Computed values

## Cu2SiS2Se (Imm2), (010) surface, 5.5 Å film
PBEsol results
ionization energy: 4.86 eV

## Hf3TaRu4 (P4/mmm), Sc substituting for Hf (site 2 of 2), 1 in 12
r2SCAN results
substitution energy: -0.37 eV

## RbAg3Se2 (P-3m1)
r2SCAN results
mean electron effective mass: 0.38 m_e

## Sn2TeS6 (P-31m)
LDA results
mean electron effective mass: 0.69 m_e

## Sb4O2S2TeSe (Cm)
MS-B86bl results
mean electron effective mass: 0.26 m_e

## Ca2NbN3 (C2/c), (001) surface, 10.5 Å film
LDA results
surface energy: 1.78 J/m2

## Na6AsBi (P-6m2), (11-20) surface, 10.5 Å film
HSE06 results
ionization energy: 3.55 eV

## Ni3GeSe4 (I-42m)
r2SCAN results
formation energy: -0.24 eV/atom

## InGa3P3Sb (P3m1), (11-20) surface, 10.1 Å film
mBEEF results
computed band gap: 1.27 eV

## Fe2TlSnO6 (R3), Mn_Fe defect (site 2 of 2), 1 in 8
r2SCAN+rVV10 results
remark: doubtful: the cells may differ in a second way, such as a distortion that only some of them made, so their differences needn't come from the stated change
density of states within about 0.4 eV of the Fermi level: 0.323 states/eV per atom
spin polarisation near the Fermi level: -9.60 %
net spin moment of the cell: 0.565 μB

## Ti15In6Bi2As (Fmmm)
PBEsol results
density of states within about 0.4 eV of the Fermi level: 0.916 states/eV per atom
shear modulus (Hill average): 57.03 GPa
Young's modulus (Hill average): 146.9 GPa
highest zone-centre vibration of the computed cell: 265.9 cm⁻¹
energy of mixing from Ti5In2Bi and Ti5In2As in the I4/mmm structure: 7.171 meV/atom
Poisson's ratio (Hill average): 0.288

## Ge2Si9C (Cm), Ge_i× defect, 36-atom cell
GFN1-xTB (tight binding) results
computed gap between filled and empty levels: 0.155 eV